{"compound": "Nb2 Rh1 Ti2", "space_group": "I4/mmm, No. 139", "method": "r2SCAN", "abs(CQ) for Nb [MHz]": 32.7, "highest Nb NQR frequency [MHz]": 5.45, "rhodium electric field gradient (Vzz) [×10²¹ V/m²]": -7.18, "asymmetry parameter of the electric field gradient at Rh": 0.00}